Simulation summary

compound, space group, theory, result
ScCu2InO4, "P2/m, no. 10", MACE-MPA-0 (machine-learned potential), volume 14 Å³ per atom
NaInGeF6, "F-43m, no. 216", DFT (r2SCAN), harmonic average of the effective mass of holes over crystal directions 1.562 m_e